{"formula": "LiO5PTe", "sg": "P-1", "xc": "r2SCAN", "principal component of the electric field gradient at the lithium site [×10²¹ V/m²]": -0.048, "quadrupole asymmetry parameter for lithium": 0.70, "absolute value of the nuclear quadrupole coupling constant of lithium [MHz]": 0.046, "highest zero-field quadrupole resonance frequency of the Li nuclei [MHz]": 0.025, "principal component of the electric field gradient at the phosphorus site [×10²¹ V/m²]": -2.93, "quadrupole asymmetry parameter for phosphorus": 0.41}
{"formula": "rucklidgeite (Bi2PbTe4)", "sg": "R-3m", "xc": "r2SCAN+rVV10", "principal component of the electric field gradient at the lead site [×10²¹ V/m²]": -0.38, "quadrupole asymmetry parameter for lead": 0.00, "principal component of the electric field gradient at the bismuth site [×10²¹ V/m²]": 1.39, "quadrupole asymmetry parameter for bismuth": 0.00, "absolute value of the nuclear quadrupole coupling constant of bismuth [MHz]": 14.2, "highest zero-field quadrupole resonance frequency of the Bi nuclei [MHz]": 2.37}
{"formula": "Ba2Ca5Sr4", "sg": "C2/m", "xc": "r2SCAN", "principal component of the electric field gradient at the barium site [×10²¹ V/m²]": -4.68, "quadrupole asymmetry parameter for barium": 0.02, "absolute value of the nuclear quadrupole coupling constant of barium [MHz]": 26.7, "highest zero-field quadrupole resonance frequency of the Ba nuclei [MHz]": 13.4}
{"formula": "BiCa6In5", "sg": "Cmmm", "xc": "r2SCAN", "principal component of the electric field gradient at the bismuth site [×10²¹ V/m²]": 28.4, "quadrupole asymmetry parameter for bismuth": 0.18, "absolute value of the nuclear quadrupole coupling constant of bismuth [MHz]": 290, "highest zero-field quadrupole resonance frequency of the Bi nuclei [MHz]": 48.2}
{"formula": "Ag3CsHo2Te5", "sg": "Cmcm", "xc": "r2SCAN+rVV10", "principal component of the electric field gradient at the cesium site [×10²¹ V/m²]": 4.14, "quadrupole asymmetry parameter for cesium": 0.26, "absolute value of the nuclear quadrupole coupling constant of cesium [MHz]": 0.343, "highest zero-field quadrupole resonance frequency of the Cs nuclei [MHz]": 0.073}
{"formula": "MnCoAs2", "sg": "Pmc21", "xc": "r2SCAN", "principal component of the electric field gradient at the manganese site [×10²¹ V/m²]": -3.28, "quadrupole asymmetry parameter for manganese": 0.29, "absolute value of the nuclear quadrupole coupling constant of manganese [MHz]": 26.2, "highest zero-field quadrupole resonance frequency of the Mn nuclei [MHz]": 7.72, "principal component of the electric field gradient at the cobalt site [×10²¹ V/m²]": 1.77, "quadrupole asymmetry parameter for cobalt": 0.99}
{"formula": "CeKLiS3", "sg": "P2_1/m", "xc": "r2SCAN+rVV10", "principal component of the electric field gradient at the potassium site [×10²¹ V/m²]": -0.75, "quadrupole asymmetry parameter for potassium": 0.33, "absolute value of the nuclear quadrupole coupling constant of potassium [MHz]": 1.09, "highest zero-field quadrupole resonance frequency of the K nuclei [MHz]": 0.553, "principal component of the electric field gradient at the lithium site [×10²¹ V/m²]": 0.044, "quadrupole asymmetry parameter for lithium": 0.88}
{"formula": "Ba3In2Zn", "sg": "Cmmm", "xc": "r2SCAN", "principal component of the electric field gradient at the zinc site [×10²¹ V/m²]": 1.83, "quadrupole asymmetry parameter for zinc": 0.24, "absolute value of the nuclear quadrupole coupling constant of zinc [MHz]": 5.41, "highest zero-field quadrupole resonance frequency of the Zn nuclei [MHz]": 1.61, "principal component of the electric field gradient at the indium site [×10²¹ V/m²]": -1.38, "quadrupole asymmetry parameter for indium": 0.94}
{"formula": "AlAs2LiRb2", "sg": "Ibam", "xc": "r2SCAN+rVV10", "principal component of the electric field gradient at the rubidium site [×10²¹ V/m²]": -1.37, "quadrupole asymmetry parameter for rubidium": 0.00, "absolute value of the nuclear quadrupole coupling constant of rubidium [MHz]": 4.42, "highest zero-field quadrupole resonance frequency of the Rb nuclei [MHz]": 2.21, "principal component of the electric field gradient at the lithium site [×10²¹ V/m²]": 0.12, "quadrupole asymmetry parameter for lithium": 0.13}
{"formula": "KVO2(SeO4)·H2O", "sg": "P2_1/c", "xc": "r2SCAN", "principal component of the electric field gradient at the potassium site [×10²¹ V/m²]": -1.04, "quadrupole asymmetry parameter for potassium": 0.66, "absolute value of the nuclear quadrupole coupling constant of potassium [MHz]": 1.51, "highest zero-field quadrupole resonance frequency of the K nuclei [MHz]": 0.809, "principal component of the electric field gradient at the vanadium site [×10²¹ V/m²]": -8.28, "quadrupole asymmetry parameter for vanadium": 0.86}
{"formula": "LaZn11", "sg": "I4_1/amd", "xc": "r2SCAN", "principal component of the electric field gradient at the lanthanum site [×10²¹ V/m²]": -0.92, "quadrupole asymmetry parameter for lanthanum": 0.00, "absolute value of the nuclear quadrupole coupling constant of lanthanum [MHz]": 4.56, "highest zero-field quadrupole resonance frequency of the La nuclei [MHz]": 0.978}
{"formula": "GaInRh2", "sg": "P4/mmm", "xc": "r2SCAN", "principal component of the electric field gradient at the gallium site [×10²¹ V/m²]": -1.36, "quadrupole asymmetry parameter for gallium": 0.00, "absolute value of the nuclear quadrupole coupling constant of gallium [MHz]": 5.63, "highest zero-field quadrupole resonance frequency of the Ga nuclei [MHz]": 2.82}